## KHgBr3 (potassium mercury bromide) (R3c, no. 161)
revPBE+D3(BJ) results
electron band mass: 0.36 mₑ

## ScZnAlO4 (scandium zinc aluminum oxide) (R3m, no. 160), biaxially strained by -3.6% in the (0001) plane, cell otherwise fixed
PW91 results
electron band mass: 0.45 mₑ

## titanium orthosilicate (TiSiO4) (F-43m, no. 216)
DFT (LDA) results
electron band mass: 3.30 mₑ

## HfPtS4 (hafnium platinum sulfide) (P3m1, no. 156), same cell size and shape as HfSnS4
rev-vdW-DF2 results
electron band mass: 0.64 mₑ

## InSc3Al2N6 (indium scandium aluminum nitride) (Cm, no. 8), same cell size and shape as InGa3Al2N6
DFT-PBEsol results
electron band mass: 0.40 mₑ

## Ca3P4 (Fdd2)
DFT-PBEsol results
remark: doubtful
electron band mass: 0.41 mₑ

## SnGeSTe (R3m)
rev-vdW-DF2 results
electron band mass: 0.28 mₑ

## GeO8SiTi2 (C2/m, no. 12)
DFT (r2SCAN) results
electron band mass: 0.74 mₑ

## cubic barium zirconium oxide (Pm-3m, no. 221), -2.4% uniaxial deformation along [111]
DFT-PBEsol results
electron band mass: 0.46 mₑ

## Ga3InSSe3 (P3m1, no. 156), +1.5% uniaxial deformation along [0001]
r²SCAN+rVV10 results
electron band mass: 0.16 mₑ

## In5Cl9 (R-3c), at 1.5 GPa
DFT-PBEsol results
electron band mass: 0.61 mₑ

## Ga3AlP4 (gallium aluminum phosphide) (Amm2, no. 38), +2% equibiaxial strain in (001)
DFT-PBE results
remark: doubtful
electron band mass: 0.32 mₑ

## 2H-stannic sulfide, biaxially strained by +1.6% in the (0001) plane, cell otherwise fixed
PBEsol+D3 results
electron band mass: 0.37 mₑ

## CaFMgN (I-4m2, no. 119)
WC results
electron band mass: 0.25 mₑ

## dilithium sulfide (Li2S) (P42/mnm, no. 136)
r²SCAN+D3(BJ) results
electron band mass: 0.47 mₑ

## InScN2 (indium scandium nitride) (P3m1, no. 156)
rev-vdW-DF2 results
electron band mass: 0.20 mₑ

## Nb2O5 (P21/m), +1.2% uniaxial strain along [100]
optB88-vdW results
remark: doubtful
electron band mass: 1.00 mₑ
expt.: Nb2O5 (α): electron mass = 4 m_e (oxygen-deficient, n-type, Seebeck effect)

## Cs2F6InNa double perovskite
DFT-PBE results
electron band mass: 0.57 mₑ

## C6HfSi5 (P3m1, no. 156)
r²SCAN+rVV10 results
electron band mass: 1.05 mₑ

## Sc2In2Al3N7 (scandium indium aluminum nitride) (Cm, no. 8)
PW91 results
remark: doubtful
electron band mass: 0.62 mₑ

## Pb2HfTiO6 (lead hafnium titanium oxide) (Pmm2, no. 25), +1.6% equibiaxial strain in (001)
PBE+U results
electron band mass: 0.32 mₑ

## PbFCl-type BrFSr, under +5.4% shear between [001] and [110]
DFT-PBEsol results
electron band mass: 0.51 mₑ

## Ge2InO6Ta (P4/mmm, no. 123)
r²SCAN+rVV10 results
electron band mass: 0.28 mₑ

## WSSe (Cm), -1.5% uniaxial strain along [010]
GFN1-xTB (tight binding) results
remark: doubtful
electron band mass: 0.87 mₑ